DFT results

Formula	Space group	Method	Result	experiment
KAlS2	I-42d	DFT (r2SCAN)	D_calc 2.16 g/cc; formation energy with respect to competing phases 54 meV atom⁻¹; cohesive energy 4.06 eV/atom	-
Cs2Cd2W3O12	R3	DFT (r2SCAN)	D_calc 4.32 g/cc; formation energy with respect to competing phases 112 meV atom⁻¹; cohesive energy 5.31 eV/atom	-
TlZrN2	P6_3/mmc, hexagonal	DFT (r2SCAN)	D_calc 9.04 g/cc; cohesive energy 4.86 eV/atom; N(EF) 0.444 per eV per atom	-
KNaBi2	P4/mmm	r2SCAN+rVV10	D_calc 6.47 g/cc; formation energy with respect to competing phases 54 meV atom⁻¹; cohesive energy 2.17 eV/atom; N(EF) 0.40 per eV per atom	-
BaThPd2P2	P6_3/mmc, hexagonal	DFT (r2SCAN)	D_calc 8.01 g/cc; cohesive energy 5.12 eV/atom; N(EF) 0.08 per eV per atom	-
PbSe	Cmcm, orthorhombic	r2SCAN+rVV10	D_calc 8.36 g/cc; formation energy with respect to competing phases 35 meV atom⁻¹; cohesive energy 3.54 eV/atom	PbSe (Fm-3m): density 8.15 g/cm³ (300 K), cohesive energy 523 kJ/mol, or 2.71 eV per atom (heats of formation)
Sc2Br3Cl3	P31m, trigonal	r2SCAN+D4	D_calc 3.16 g/cc; formation energy with respect to competing phases 6 meV atom⁻¹	-
AcTeSe	P4/nmm	r2SCAN+rVV10	D_calc 7.78 g/cc; cohesive energy 4.92 eV/atom; N(EF) 0.167 per eV per atom	-
monoclinic BaCO3	-	DFT (r2SCAN)	D_calc 4.18 g/cc; formation energy with respect to competing phases 15 meV atom⁻¹; cohesive energy 6.07 eV/atom	BaCO3 (witherite, Pnma): density 4.3 g/cm³
BaGa2Te4	I422	r2SCAN+rVV10	D_calc 5.37 g/cc; formation energy with respect to competing phases 7 meV atom⁻¹; cohesive energy 3.54 eV/atom	-
ThIrPd2	P4/mmm	DFT (r2SCAN)	D_calc 14.61 g/cc; cohesive energy 6.14 eV/atom; N(EF) 0.423 per eV per atom	-
As8O11	P1, triclinic	DFT (r2SCAN)	D_calc 4.01 g/cc; cohesive energy 4.03 eV/atom	-
wurtz-kesterite Li2ZnSnS4	-	r2SCAN+rVV10	D_calc 3.21 g/cc; formation energy with respect to competing phases -5 meV atom⁻¹; cohesive energy 3.64 eV/atom	Li2ZnSnS4 (phase not stated): density 3.173 g/cm³ (calculated from X-ray cell)
Na3AsS4	I-42m, tetragonal	DFT (r2SCAN)	D_calc 2.10 g/cc; cohesive energy 3.10 eV/atom	-
RbMgAs	P4/nmm	r2SCAN+rVV10	D_calc 3.63 g/cc; formation energy with respect to competing phases -118 meV atom⁻¹; cohesive energy 2.74 eV/atom	-
MgAsS3	C2/m, monoclinic	DFT (r2SCAN)	D_calc 2.85 g/cc; formation energy with respect to competing phases 63 meV atom⁻¹; cohesive energy 3.38 eV/atom	-
Si3(BO3)4	I-43d, cubic	r2SCAN+rVV10	D_calc 2.08 g/cc; formation energy with respect to competing phases 50 meV atom⁻¹; cohesive energy 6.64 eV/atom	-
KSnI3	R3c	r2SCAN+rVV10	D_calc 4.07 g/cc; formation energy with respect to competing phases 32 meV atom⁻¹; cohesive energy 2.71 eV/atom	-
Li3CaC2	P4/mmm, tetragonal	DFT (PBEsol)	D_calc 1.61 g/cc; N(EF) 0.39 per eV per atom	-
Li2PbSnTe3	Pnma, orthorhombic	r2SCAN+rVV10	D_calc 5.74 g/cc; cohesive energy 3.09 eV/atom	-
Fr4CdP2	R-3m	r2SCAN+rVV10	D_calc 5.49 g/cc; formation energy with respect to competing phases -62 meV atom⁻¹	-
NaMnO4	I41/a	DFT (r2SCAN)	D_calc 3.05 g/cc; cohesive energy 4.08 eV/atom	-
NaCuHfS3	Cmcm, orthorhombic	r2SCAN+rVV10	D_calc 5.29 g/cc; formation energy with respect to competing phases -32 meV atom⁻¹; cohesive energy 4.93 eV/atom	-
Nb2GeB2	R-3m, rhombohedral	DFT (r2SCAN)	D_calc 7.43 g/cc; cohesive energy 6.38 eV/atom; N(EF) 0.441 per eV per atom	-
HgBC4N4	R-3, rhombohedral	DFT (r2SCAN)	D_calc 1.59 g/cc; formation energy with respect to competing phases 629 meV atom⁻¹; cohesive energy 5.28 eV/atom	-
KNaSn2O3	P1	DFT (PBEsol)	D_calc 4.22 g/cc	-
VRe2B4	Immm, orthorhombic	DFT (PBE)	D_calc 12.05 g/cc; formation energy with respect to competing phases 134 meV atom⁻¹; cohesive energy 6.98 eV/atom; N(EF) 0.40 per eV per atom	-
BaMgTe2	Pmc2_1, orthorhombic	r2SCAN+rVV10	D_calc 4.08 g/cc; formation energy with respect to competing phases 201 meV atom⁻¹; cohesive energy 3.64 eV/atom	-
Na2GeSe2	P2_1/m, monoclinic	DFT (r2SCAN)	D_calc 3.35 g/cc; formation energy with respect to competing phases 48 meV atom⁻¹; cohesive energy 3.13 eV/atom	-
HgPtO2	C2/m, monoclinic	r2SCAN+D4	D_calc 12.01 g/cc; formation energy with respect to competing phases 150 meV atom⁻¹	-
MgIn2Se4	P2_1/m, monoclinic	r2SCAN+rVV10	D_calc 4.93 g/cc; formation energy with respect to competing phases 26 meV atom⁻¹; cohesive energy 3.45 eV/atom	-
CaCu3Ga2	Cmmm, orthorhombic	DFT (PBEsol)	D_calc 6.59 g/cc; N(EF) 0.40 per eV per atom	-